When a surface F atom (bonded to N of the adsorbate; 1.5 Å above the adsorbate-free surface's top heavy atom) beside reacted NH (turned into FHN (with F from the slab, on Al)) on fluorinated α-Al2O3(0001) (15.3 bridging F/nm²) (0.73 nm⁻² coverage) is calculated with r²SCAN+rVV10 (remark: other products may be lower), the distance from surface F to the bonded N atom of the adsorbate is 1.42 Å.
When an F atom (bonded to N; one of 3 alike) of intact adsorbed NF3 on bare RuAl (110) substrate (1.00 nm⁻² coverage) is calculated with r²SCAN+rVV10 (remark: at best metastable, as a reacted form is lower), the d(F–N) is 1.42 Å and the z coordinate relative to the highest non-hydrogen atom of the slab without adsorbate is 2.9 Å.